Computed values

Formula, Case, Functional, Remark, (+5/+3) charge transition level above the a-In2O3 VBM [eV]
C on O's site with added F near the interface of amorphous HfO2 on amorphous In2O3, 2.3 Å into the amorphous In2O3 from interface 1, r2SCAN, one site in one model; one charge is only metastable; the glass itself may hold the carrier; includes a wider rearrangement of the stack; an unsure charge correction; its depth differs with its charge; the same calculation in HSE06 missed its lab check, 1.76